{"compound": "monoclinic intermetallic CaCu₄In₈", "space_group": "No. 12", "system": "V_Cu⁰, 26-site supercell, all Δμ = 0 relative to the elemental phases", "method": "HSE06", "remark": "doubtful: it includes the strain energy of another functional's geometry", "formation energy [eV]": 0.04}
{"compound": "rhombohedral intermetallic Ir₂CoAl₄", "space_group": "No. 166", "system": "V_Al⁰ (11-fold site), 28-site supercell, all Δμ = 0 relative to the elemental phases", "method": "r2SCAN", "formation energy [eV]": 3.79}
{"compound": "monoclinic ordered Mg₀.₁₂₅Zn₀.₈₇₅O", "space_group": "No. 12", "system": "V_O⁰ (site 2 of 4), 48-site supercell, all Δμ = 0 relative to the elemental phases", "method": "PBEsol", "formation energy [eV]": 4.39}
{"compound": "monoclinic Ge₆Si₅C₃", "space_group": "No. 8", "system": "C_Ge⁰ (site 3 of 6), 28-site supercell, all Δμ = 0 relative to the elemental phases", "method": "MACE-MPA-0 (machine-learned potential)", "remark": "doubtful: it relaxed to a cell whose proportions differ from the given one's by over 8%", "formation energy [eV]": 1.19}
{"compound": "TlSe-type KInS2", "space_group": "I4/mcm", "system": "neutral H interstitial, 32-atom cell, from the pure elements", "method": "r²SCAN+rVV10", "formation energy [eV]": 2.29}
{"compound": "tetragonal intermetallic Pt₃Cu₂", "space_group": "No. 83", "system": "Cu_Pt⁰ (next to 4 Cu and 8 Pt), Pt-rich case, periodic cell with 30 atoms", "method": "TM", "remark": "doubtful: it includes the strain energy of another functional's geometry", "formation energy [eV]": 0.09}
{"compound": "HfMoN2", "space_group": "P-6m2", "system": "neutral Mo-on-N antisite (next to 2 Hf and 3 Mo), 32-atom cell, from the pure elements", "method": "r2SCAN", "formation energy [eV]": 5.46}
{"compound": "rhombohedral intermetallic WPt₅", "space_group": "No. 155", "system": "V_Pt⁰ (next to 10 Pt and 2 W), W-rich case, periodic cell with 24 atoms", "method": "SOGGA", "formation energy [eV]": 1.33}